| Formula | System | Method | Remark | Result |
|---|---|---|---|---|
| Rh(C2H4)(PF3)2 adsorbed on Rh(111) | - | r2SCAN+rVV10//rev-vdW-DF2 | the same calculation in rev-vdW-DF2 missed its lab check; the slab's lower magnetic state isn't used | energy of formation from Rh(s), CH4(g), HF(g), PH3(g) and H2(g) -4.51 eV |
| NH2NH* on PhEt-covered Mo(110) (1.7 PhEt nm⁻²) | 1.75 nm² cell, PhEt: ethylbenzene | r2SCAN+rVV10//rev-vdW-DF2 | the same calculation in rev-vdW-DF2 missed its lab check on clean surfaces; the search may have missed a lower arrangement of the layer | ΔE_form (ref. NH3(g) and H2(g)) -0.10 eV |